Calculated properties

[r2SCAN meta-GGA] Al2Pt3Mg3 (space group P63/mcm): calculated band gap with spin-orbit coupling = 0.00 eV
[r2SCAN+rVV10] SnAlAg2Se4 (space group I-4): calculated band gap with spin-orbit coupling = 0.00 eV
[r2SCAN meta-GGA] CuTa5S (space group F-43m): calculated band gap with spin-orbit coupling = 0.00 eV
[HSE06 hybrid DFT] ordered YSb0.8P0.2 (space group I4/mmm): calculated band gap with spin-orbit coupling = 0.00 eV
[HSE06 hybrid DFT] WTe2I (space group Pmmn): calculated band gap with spin-orbit coupling = 0.00 eV
[r2SCAN+rVV10] AmCsSe2 (space group R-3m): calculated band gap with spin-orbit coupling = 0.00 eV
[r2SCAN meta-GGA] SnCu4Ca2As3 (space group P-4m2): calculated band gap with spin-orbit coupling = 0.00 eV
[r2SCAN meta-GGA] Pu4Sb2AsN2 (space group C2/m): calculated band gap with spin-orbit coupling = 0.00 eV
[r2SCAN+rVV10] Os2RbO8 (space group P-1): calculated band gap with spin-orbit coupling = 0.00 eV
[r2SCAN meta-GGA] In7Au4Mg3 (space group C2/m): calculated band gap with spin-orbit coupling = 0.00 eV
[r2SCAN meta-GGA] Al7AuCa2 (space group P4mm): calculated band gap with spin-orbit coupling = 0.00 eV
[HSE06 hybrid DFT] Ag2Fr3Br7 (space group I4/mmm): calculated band gap with spin-orbit coupling = 0.00 eV
[r2SCAN meta-GGA] ZnAuRhMg (space group Pmmm): calculated band gap with spin-orbit coupling = 0.00 eV
[r2SCAN meta-GGA] Hf3Re2Tl (space group P4/mmm): calculated band gap with spin-orbit coupling = 0.00 eV
[r2SCAN+rVV10] ReKOBr4 (space group C2/m): calculated band gap with spin-orbit coupling = 0.00 eV
[HSE06 hybrid DFT] PtAsS (space group Pca21): calculated band gap with spin-orbit coupling = 0.00 eV
[r2SCAN meta-GGA] Sn2ZrSc3N2 (space group P3m1): calculated band gap with spin-orbit coupling = 0.00 eV
[r2SCAN meta-GGA] Ga3Pt12Ti (space group P4/mmm): calculated band gap with spin-orbit coupling = 0.00 eV
[r2SCAN meta-GGA] SnPt14Pd (space group Amm2): calculated band gap with spin-orbit coupling = 0.00 eV
[HSE06 hybrid DFT] Sc8CTe4S3 (space group R-3m): calculated band gap with spin-orbit coupling = 0.00 eV
[r2SCAN+U] PuNp3Rb4O12 (space group C2/m): calculated band gap with spin-orbit coupling = 1.30 eV
[r2SCAN meta-GGA] IrRhLaSi2 (space group I-4m2): calculated band gap with spin-orbit coupling = 0.00 eV
[r2SCAN meta-GGA] Sn8PdCa4 (space group Pmm2): calculated band gap with spin-orbit coupling = 0.00 eV
[r2SCAN meta-GGA] Zn2PtRh (space group P4/mmm): calculated band gap with spin-orbit coupling = 0.00 eV